[RPBE] MoNiB2(210) (Pnma, No. 62) (remark: on (210), next to B, Mo and Ni): E_a(N2(g) dissociative adsorption, RPBE) = 1.04 eV, E_ads(dissociated N2, adjacent fragments, RPBE) = -0.81 eV
[DFT-r2SCAN] Mg8ZnN6 (P63/mcm, No. 193): ρ = 3.07 g/cm3, formation energy with respect to competing phases = 51 meV/atom, atomisation energy per atom = 3.71 eV per atom
[DFT-r2SCAN] Na2UW2O10 (P-1): magnetic moment per atom = 0.0 μB per atom
[DD-r²SCANH with spin-orbit coupling] BaZnO2 (Cmcm): DD-r²SCANH direct–fundamental gap difference E_g,dir − E_g = 0.00 eV
[DFT-r2SCAN] Zr3BeO (Cmcm), (010) surface: workfunction = 3.6 eV
[DFT-r2SCAN] titanium monosulfide(10-11) (P-6m2, No. 187): γ_surf = 1.6 J/m^2
[r²SCAN+U] HfV3O9 (Cc, No. 9): magnetic moment per atom = 0.0 μB per atom
[r²SCAN+U, scaled to measurement] BaCa2MgSi2O8 (P-3, No. 147): r²SCAN+U emission energy E_em of Mn²⁺ = 1.87 eV
[r²SCAN+rVV10] sulvanite-type copper tantalum sulfide: ρ = 5.13 g/cm3, atomisation energy per atom = 4.83 eV per atom
[DFT-r2SCAN] Zr5CuPb3(0001) (P63/mcm, No. 193): workfunction = 3.5 eV
[DFT-r2SCAN] AgZnGaTe3 (Cm, No. 8): ρ = 5.77 g/cm3, formation energy with respect to competing phases = 17 meV/atom, atomisation energy per atom = 2.73 eV per atom
[r²SCAN+rVV10] Ba4PtO6 (R-3c): heat of formation = -2.4 eV per atom
[r²SCAN+rVV10] CoHg8As7P8 (P1, No. 1): heat of formation = 0.1 eV per atom
[r²SCAN, from the Fermi surface] CaNi2Al (Pmma, No. 51): mean intraband plasma frequency = 4.37 eV
[DFT-r2SCAN] Ge3Si13(1-10) (P1, No. 1) (remark: may be polar): γ_surf = 1.6 J/m^2
[DFT-r2SCAN] Pt3Cu2(001) (I4/mmm, No. 139): γ_surf = 2.0 J/m^2